Formula & Space group & Functional & Field gradient Vzz (Ga) [×10²¹ V/m²] & Field gradient's asymmetry (Ga) & Quadrupole coupling size (Ga) [MHz] & Highest NQR line (Ga) [MHz] & Field gradient Vzz (Br) [×10²¹ V/m²] & Field gradient's asymmetry (Br) \\
\hline
HgGaBr & P3m1 & r2SCAN+rVV10 & 0.33 & 0.00 & 1.35 & 0.675 & -6.29 & 0.00 \\